Simulation summary

ordered Mg0.5Cd0.5Se (P4/mmm) / LDA / bulk modulus: 75 GPa
BiInCs2I6 (Fm-3m), +1.5% (111) biaxial strain / HSE06 / lattice constant a: 12.70 Å / density: 4.382 g/cm³ / mean distance to the nearest neighbour: 3.345 Å / shortest distance from Bi to its first shell of neighbours: 3.077 Å / longest distance from Bi to its first shell of neighbours: 3.077 Å / strain normal to the (111) plane: -1.709 %
SnTa2ZrSe8 (P2/m), uniaxial strain ε = +2% along [010] / rev-vdW-DF2 / energy relative to the unstrained cell: 2.438 meV/atom / uniaxial stress, positive in tension: 1.652 GPa
Cr3Fe (Cmcm), -1.6% biaxial strain in the (001) plane / MEAM (force field) / volume: 11.7 Å³ per atom
V3PO7 (R3m), spin-parallel state / HSE06 / largest spin moment on one atom: 1.905 μB
Kr (R-3m) / r²SCAN+D3(BJ) / volume: 46.3 Å³ per atom
In4SiS4 (Cc), uniaxial strain ε = +1% along [010] / GW (G₀W₀@PBEsol) / calculated smallest direct gap: 0.966 eV
MnRh2Ga (I4/mmm) / r²SCAN / density of states within about 0.2 eV of the Fermi level: 0.608 states/eV per atom / mean Fermi velocity: 3.198 10⁵ m/s / spin polarisation near the Fermi level: 63.42 % / largest spin moment on one atom: 3.819 μB
Ni2NbV3 (P4/mmm) / SevenNet-l3i5 (machine-learned potential) / shear modulus (Hill average): 37.81 GPa / Young's modulus (Hill average): 106.4 GPa / elastic constant C11: 198.8 GPa / elastic constant C12: 176.1 GPa / elastic constant C13: 174.1 GPa / elastic constant C33: 297.1 GPa
CaAt2 (P-3m1) / HSE06+D3 / volume: 44.8 Å³ per atom
Mg5SrGe2O (Cm) / PBEsol / density of states within about 0.2 eV of the Fermi level: 0.256 states/eV per atom
Cr8Al (I4/mmm), +1% uniaxial strain along [001] / PBEsol / volume: 11.5 Å³ per atom
MnLaNP (P4/nmm), opposite spins on successive (001) layers / PBEsol / volume: 14.5 Å³ per atom
AlNiBa2 (R3m) / r²SCAN / elastic constant C44: 1.58 GPa
SnMn2 (P-62m) / PBEsol / density of states within about 0.2 eV of the Fermi level: 0.885 states/eV per atom / spin polarisation near the Fermi level: -56.23 % / largest spin moment on one atom: 3.152 μB
ordered FeNi6In0.5Ga0.5 (I4/mmm) / PBEsol / density: 9.310 g/cm³ / mean distance to the nearest neighbour: 2.462 Å / lattice constant a: 5.034 Å / lattice constant c: 14.08 Å / mean distance from the In site to its 12 nearest neighbours: 2.565 Å